DFT results

CoCuAl2 (space group P4mm, #99) | MACE-MPA-0 (machine-learned potential) | elastic constant C11 109.5 GPa | elastic constant C12 138.2 GPa | elastic constant C13 97.17 GPa | elastic constant C33 251.7 GPa | elastic constant C44 87.28 GPa
fcc Sn | PBE+D2 | average DOS within approximately ±0.2 eV of the Fermi level 0.560 states/eV per atom | mean Fermi speed 14.03 10⁵ m/s | energy referenced to the white-tin (A5) structure 33.45 meV atom⁻¹